DFT results

Q: What does harmonic transition-state theory on r2SCAN+rVV10//rev-vdW-DF2 give for the elementary step CHOH* → CH* + OH* on NiAl(110) with mixed Al/Ni termination (remark: the same calculation in rev-vdW-DF2 missed its lab check on barriers)?
A: The log10 of the forward rate constant in s⁻¹ at 200 °C is 11.4, the log10 of the forward rate constant in s⁻¹ at 300 °C is 11.7, the log10 of the forward rate constant in s⁻¹ at 400 °C is 12.0 and the log10(k_rev/s⁻¹) at 300 °C, per site at unit coverages is -0.9.